vdW-DF-C09 gives TaNbO3Se in P31m (remark: doubtful: it includes the strain energy of another functional's geometry) an enthalpy of formation of -2.1 eV atom⁻¹. PBE+D3(BJ) predicts that a sheet of BiSbTeSe2 (remark: doubtful) has a valence band maximum below the vacuum level of 5.8 eV. GGA-PBE predicts that a (101)-oriented Bi2O2Se surface in I4/mmm (thickness t = 11.1 Å) has a theoretical electronic band gap of 1.4 eV. GGA-PBEsol gives a (100)-oriented ferroelectric orthorhombic HfO2 surface (thickness t = 7.8 Å) an average nearest-neighbor distance ⟨dNN⟩ of 2.000 Å, a geometric slab thickness excluding atomic radii of 7.311 Å and a shortest interatomic contact of 1.969 Å.